DFT results

At the PBEsol level, vanadium monocarbide (VC) (Cmcm) shows a mean density of states in a window of roughly ±0.2 eV centred on EF of 0.514 states/eV per atom and a mean Fermi velocity ⟨vF⟩ of 4.587 10⁵ m/s.
At the r2SCAN level, YbIn2O4 (C2/m) (under +3% shear between [0001] and [1-100]) shows an average distance from each atom to its closest neighbor of 2.084 Å, a shortest O–neighbor distance in the first coordination shell of 1.988 Å and a maximum first-shell O–neighbour separation r_max of 2.304 Å.
According to LDA, Ba2ZnAsBi (P21/m) ((010) in-plane biaxial strain of -3%, no out-of-plane cell relaxation) has a calculated electronic band gap of 0.29 eV.
At the r2SCAN level, Ti2Ta5 (R-3m) (+1% [11-20] uniaxial strain) shows a mean density of states in a window of roughly ±0.2 eV centred on EF of 1.591 states/eV per atom, an energy difference ΔE with respect to the unstrained lattice of 0.606 meV/atom and a uniaxial tensile stress (negative in compression) of 1.178 GPa.